Computed values

With PBEsol + non-self-consistent spin-orbit coupling on rescaled r2SCAN geometries, we obtain for a free-standing [110] NW (diameter 0.8 nm) of OsAl in Pm3̄m (periodic Al₈Os₈ cell of 16 atoms, current parallel to the wire, at 300 K) (remark: not checked against measurements; partly reconstructed from the ideal cut; functionals differ widely on its moments; its moments gain little, and may vanish with more k-points; run without spin, though it may be magnetic) a ballistic conductance of 4.83 G₀, a specific ballistic conductance G_b/A of 0.737 ×10¹⁵ S/m², a ballistic conductance per area normalized to the bulk value of 0.589 and an electrical conductivity normalized to the bulk value for the same constant relaxation time of 0.259.
Calculations on a free-standing 0.63 nm diameter [110] nanowire of Os2Al3 in I4/mmm (10 atoms per repeat, as Al6Os4, 300 K, current along the wire) with PBEsol on rescaled r2SCAN geometries (remark: not checked against measurements; functionals differ widely on its moments) yield a ballistic conductance of 3.07 G₀, a specific ballistic conductance G_b/A of 0.765 ×10¹⁵ S/m², a ballistic conductance per area normalized to the bulk value of 1.32 and an electrical conductivity normalized to the bulk value for the same constant relaxation time of 1.03.
With RPBE on rescaled r2SCAN geometries, we obtain for a free-standing [21̄1̄0] NW (diameter 0.47 nm) of Ti in P6₃/mmc (periodic cell of 3 atoms, current parallel to the wire, at 300 K) (remark: not checked against measurements) a conductance in the ballistic limit (Fermi energy shifted by -0.2 eV) of 2.90 G₀, a conductance in the ballistic limit (Fermi energy shifted by -0.1 eV) of 2.52 G₀, a conductance in the ballistic limit (Fermi energy shifted by +0.1 eV) of 3.29 G₀ and a conductance in the ballistic limit (Fermi energy shifted by +0.2 eV) of 3.58 G₀.
Calculations on a free-standing [101̄0] NW (diameter 0.45 nm) of TaSi₂ in P6₂22 (periodic Ta₃Si₆ cell of 9 atoms, current parallel to the wire, at 300 K) with RPBE on rescaled r2SCAN geometries (remark: not checked against measurements; partly reconstructed from the ideal cut) yield a conductance in the ballistic limit (Fermi energy shifted by -0.2 eV) of 2.00 G₀, a conductance in the ballistic limit (Fermi energy shifted by -0.1 eV) of 1.99 G₀, a conductance in the ballistic limit (Fermi energy shifted by +0.1 eV) of 1.93 G₀ and a conductance in the ballistic limit (Fermi energy shifted by +0.2 eV) of 1.28 G₀.
Calculations on a free-standing [101̄0] NW (diameter 0.74 nm) of Pd₂Al₃ in P3̄m1 (periodic Al₁₂Pd₈ cell of 20 atoms, current parallel to the wire, at 300 K) with PBEsol on rescaled r2SCAN geometries (remark: not checked against measurements; partly reconstructed from the ideal cut; a lower structure may have been missed; very sensitive to the Fermi level) yield a ballistic conductance of 2.54 G₀, a specific ballistic conductance G_b/A of 0.454 ×10¹⁵ S/m², a ballistic conductance per area normalized to the bulk value of 0.797 and an electrical conductivity normalized to the bulk value for the same constant relaxation time of 0.400.
With RPBE on rescaled r2SCAN geometries, we obtain for a free-standing [010] NW (diameter 0.79 nm) of Ru₂Si in Pnma (periodic Ru₁₀Si₅ cell of 15 atoms, current parallel to the wire, at 300 K) (remark: not checked against measurements; functionals differ widely on its moments; very sensitive to the Fermi level) a ballistic conductance of 2.77 G₀, a specific ballistic conductance G_b/A of 0.431 ×10¹⁵ S/m², a ballistic conductance per area normalized to the bulk value of 0.584, an electrical conductivity normalized to the bulk value for the same constant relaxation time of 0.393 and a majority-spin ballistic conductance fraction G_maj/(G_maj + G_min) of 60 %.
Calculations on a free-standing [100] NW (diameter 1.95 nm) of Mo in Im3̄m (periodic cell of 60 atoms, current parallel to the wire, at 300 K) with RPBE on rescaled r2SCAN geometries (remark: not checked against measurements) yield a ballistic conductance of 30.5 G₀, a specific ballistic conductance G_b/A of 0.783 ×10¹⁵ S/m², a ballistic conductance per area normalized to the bulk value of 0.628 and an electrical conductivity normalized to the bulk value for the same constant relaxation time of 0.362.
With r2SCAN, we obtain for a free-standing [110] NW (diameter 1.46 nm) of PtAl₂ in Fm3̄m (periodic Al₂₇Pt₁₄ cell of 41 atoms, current parallel to the wire, at 300 K) (remark: not checked against measurements) a ballistic conductance of 9.06 G₀, a specific ballistic conductance G_b/A of 0.417 ×10¹⁵ S/m², a ballistic conductance per area normalized to the bulk value of 0.469 and an electrical conductivity normalized to the bulk value for the same constant relaxation time of 0.305.
With RPBE on rescaled r2SCAN geometries, we obtain for a free-standing [100] NW (diameter 0.57 nm) of W₂N in I4₁/amd (periodic W₆N₃ cell of 9 atoms, current parallel to the wire, at 300 K) (remark: not checked against measurements; partly reconstructed from the ideal cut; very sensitive to the Fermi level) a conductance in the ballistic limit (Fermi energy shifted by -0.2 eV) of 1.63 G₀, a conductance in the ballistic limit (Fermi energy shifted by -0.1 eV) of 0.798 G₀, a conductance in the ballistic limit (Fermi energy shifted by +0.1 eV) of 1.20 G₀ and a conductance in the ballistic limit (Fermi energy shifted by +0.2 eV) of 1.07 G₀.
Calculations on a free-standing [110] NW (diameter 0.86 nm) of Nb₃Al in Pm3̄n (periodic Al₆Nb₁₈ cell of 24 atoms, current parallel to the wire, at 300 K) with r2SCAN (remark: not checked against measurements; magnetic here, unlike the bulk, perhaps spuriously; functionals differ widely on its moments) yield a conductance in the ballistic limit (Fermi energy shifted by -0.2 eV) of 1.79 G₀, a conductance in the ballistic limit (Fermi energy shifted by -0.1 eV) of 1.27 G₀, a conductance in the ballistic limit (Fermi energy shifted by +0.1 eV) of 1.22 G₀ and a conductance in the ballistic limit (Fermi energy shifted by +0.2 eV) of 1.37 G₀.
With RPBE on rescaled r2SCAN geometries, we obtain for a free-standing [110] NW (diameter 0.48 nm) of Mo₂N in I4₁/amd (periodic Mo₆N₃ cell of 9 atoms, current parallel to the wire, at 300 K) (remark: not checked against measurements; partly reconstructed from the ideal cut; functionals differ widely on its moments) a conductance in the ballistic limit (Fermi energy shifted by -0.2 eV) of 1.62 G₀, a conductance in the ballistic limit (Fermi energy shifted by -0.1 eV) of 1.30 G₀, a conductance in the ballistic limit (Fermi energy shifted by +0.1 eV) of 0.754 G₀ and a conductance in the ballistic limit (Fermi energy shifted by +0.2 eV) of 0.194 G₀.
Calculations on a free-standing [110] NW (diameter 1.02 nm) of TaN in Fm3̄m (periodic Ta₁₂N₁₂ cell of 24 atoms, current parallel to the wire, at 300 K) with r2SCAN (remark: not checked against measurements; magnetic here, unlike the bulk, perhaps spuriously; another spin state competes) yield a ballistic conductance of 4.68 G₀, a specific ballistic conductance G_b/A of 0.441 ×10¹⁵ S/m², a ballistic conductance per area normalized to the bulk value of 0.268, an electrical conductivity normalized to the bulk value for the same constant relaxation time of 0.174 and a majority-spin ballistic conductance fraction G_maj/(G_maj + G_min) of 58 %.
With RPBE on rescaled r2SCAN geometries, we obtain for a free-standing [101̄0] NW (diameter 0.58 nm) of NbSi₂ in P6₂22 (periodic Nb₅Si₁₀ cell of 15 atoms, current parallel to the wire, at 300 K) (remark: not checked against measurements; partly reconstructed from the ideal cut) a ballistic conductance of 0.974 G₀, a specific ballistic conductance G_b/A of 0.282 ×10¹⁵ S/m², a ballistic conductance per area normalized to the bulk value of 0.824 and an electrical conductivity normalized to the bulk value for the same constant relaxation time of 0.378.
With r2SCAN, we obtain for a free-standing [100] NW (diameter 0.56 nm) of Mo₃Al in Pm3̄n (periodic Al₂Mo₆ cell of 8 atoms, current parallel to the wire, at 300 K) (remark: not checked against measurements; another spin state competes) a conductance in the ballistic limit (Fermi energy shifted by -0.2 eV) of 4.71 G₀, a conductance in the ballistic limit (Fermi energy shifted by -0.1 eV) of 4.90 G₀, a conductance in the ballistic limit (Fermi energy shifted by +0.1 eV) of 4.35 G₀ and a conductance in the ballistic limit (Fermi energy shifted by +0.2 eV) of 5.58 G₀.
Calculations on a free-standing [100] NW (diameter 1.08 nm) of ScAl in Pm3̄m (periodic Al₈Sc₈ cell of 16 atoms, current parallel to the wire, at 300 K) with PBEsol on rescaled r2SCAN geometries (remark: not checked against measurements; functionals differ widely on its moments; its moments gain little, and may vanish with more k-points) yield a ballistic conductance of 7.69 G₀, a specific ballistic conductance G_b/A of 0.665 ×10¹⁵ S/m², a ballistic conductance per area normalized to the bulk value of 1.79 and an electrical conductivity normalized to the bulk value for the same constant relaxation time of 1.67.
Calculations on a free-standing [110] NW (diameter 0.79 nm) of Al₃Hf in I4/mmm (D0₂₂ structure, 16 atoms per repeat, Al₁₂Hf₄, 300 K, current along the wire axis) with RPBE on rescaled r2SCAN geometries (remark: not checked against measurements; very sensitive to the Fermi level; run without spin, though it may be magnetic) yield a ballistic conductance of 1.90 G₀, a specific ballistic conductance G_b/A of 0.292 ×10¹⁵ S/m², a ballistic conductance per area normalized to the bulk value of 0.643 and an electrical conductivity normalized to the bulk value for the same constant relaxation time of 0.284.
With RPBE on rescaled PBEsol geometries, we obtain for a free-standing 1.91 nm diameter [110] nanowire of CoAl in Pm-3m (102 atoms per repeat, as Al51Co51, 300 K, current along the wire) (remark: not checked against measurements; the k-mesh may miscount a channel) a conductance in the ballistic limit (Fermi energy shifted by -0.2 eV) of 13.4 G₀, a conductance in the ballistic limit (Fermi energy shifted by -0.1 eV) of 13.0 G₀, a conductance in the ballistic limit (Fermi energy shifted by +0.1 eV) of 11.9 G₀ and a conductance in the ballistic limit (Fermi energy shifted by +0.2 eV) of 12.6 G₀.
Calculations on a free-standing [001] NW (diameter 1.54 nm) of HfSi₂ in Cmcm (periodic Hf₁₄Si₂₈ cell of 42 atoms, current parallel to the wire, at 300 K) with PBEsol + non-self-consistent spin-orbit coupling on rescaled r2SCAN geometries (remark: not checked against measurements; partly reconstructed from the ideal cut) yield a ballistic conductance of 5.58 G₀, a specific ballistic conductance G_b/A of 0.234 ×10¹⁵ S/m², a ballistic conductance per area normalized to the bulk value of 0.563 and an electrical conductivity normalized to the bulk value for the same constant relaxation time of 0.280.
Calculations on a free-standing [100] NW (diameter 1.29 nm) of Al₃Ti in I4/mmm (D0₂₂ structure, 32 atoms per repeat, Al₂₄Ti₈, 300 K, current along the wire axis) with RPBE on rescaled r2SCAN geometries (remark: not checked against measurements) yield a ballistic conductance of 6.15 G₀, a specific ballistic conductance G_b/A of 0.355 ×10¹⁵ S/m², a ballistic conductance per area normalized to the bulk value of 0.661, an electrical conductivity normalized to the bulk value for the same constant relaxation time of 0.271 and a majority-spin ballistic conductance fraction G_maj/(G_maj + G_min) of 50 %.
Calculations on a free-standing [100] NW (diameter 0.73 nm) of Ni in Fm3̄m (periodic cell of 14 atoms, current parallel to the wire, at 300 K) with RPBE on rescaled PBEsol geometries (remark: not checked against measurements; a lower magnetic state may have been missed) yield a conductance in the ballistic limit (Fermi energy shifted by -0.2 eV) of 5.69 G₀, a conductance in the ballistic limit (Fermi energy shifted by -0.1 eV) of 6.59 G₀, a conductance in the ballistic limit (Fermi energy shifted by +0.1 eV) of 6.72 G₀ and a conductance in the ballistic limit (Fermi energy shifted by +0.2 eV) of 5.45 G₀.